compound, space group, theory, enthalpy of formation [eV atom⁻¹]
hexagonal NaGeP, P63mc, SevenNet-l3i5 (machine-learned potential), -0.30